Computed values

F4LiRh (space group I4_1md, #109)
functional: r2SCAN
volume: 11 A^3/atom